reaction AlCpI2* → AlCpI* + I* on Al/Co-terminated CoAl(110) by rev-vdW-DF2 (remark: close to its periodic image, so may depend on the cell's size) -> Al-I distance in the transition state (breaking bond) 4.34 Å, magnitude of the transition state's imaginary frequency (rigid slab) 20 cm-1, net Bader charge on the adsorbate in the transition state -0.74 e, zero-point correction to the forward barrier -0.01 eV